[r2SCAN+rVV10] C₁₄H₁₄CuN₂O₆ (P-1, triclinic): mean N Bader volume = 12.7 Å³, mean H Bader volume = 5.7 Å³, mean Cu Bader volume = 9.3 Å³, mean C Bader volume = 9.5 Å³, mean O Bader volume = 15.9 Å³
[r2SCAN] yttrium molybdate (Pba2, orthorhombic): mean Y Bader volume = 12.7 Å³, mean Mo Bader volume = 11.4 Å³, mean O Bader volume = 17.5 Å³
[r2SCAN] MoPd₃Pt₁₂ (P4/mmm, tetragonal): mean Mo Bader volume = 11.9 Å³, mean Pd Bader volume = 13.6 Å³, mean Pt Bader volume = 15.8 Å³
[r2SCAN+U+rVV10] Ce₂NiF₁₀·8H₂O (P2₁/c, monoclinic): mean Ce Bader volume = 13.8 Å³, mean Ni Bader volume = 8.9 Å³, mean O Bader volume = 16.4 Å³, mean H Bader volume = 1.7 Å³, mean F Bader volume = 13.1 Å³
[r2SCAN+rVV10] C₁₆H₁₇ClN₄OS (P-1, triclinic): mean C Bader volume = 9.2 Å³, mean H Bader volume = 6.2 Å³, mean O Bader volume = 17.6 Å³, mean N Bader volume = 16.5 Å³, mean S Bader volume = 26.2 Å³, mean Cl Bader volume = 30.9 Å³
[r2SCAN+rVV10] C₇H₆N₄O₂ (P2₁/c, monoclinic): mean C Bader volume = 7.2 Å³, mean H Bader volume = 5.3 Å³, mean O Bader volume = 16.9 Å³, mean N Bader volume = 13.5 Å³
[r2SCAN] NbCo₁₀B₃ (Fm-3m, cubic): mean Nb Bader volume = 12.3 Å³, mean Co Bader volume = 10.6 Å³, mean B Bader volume = 7.5 Å³
[r2SCAN+rVV10] C12H14N4O4 (P-1): mean C Bader volume = 8.8 Å³, mean H Bader volume = 6.1 Å³, mean O Bader volume = 15.4 Å³, mean N Bader volume = 10.0 Å³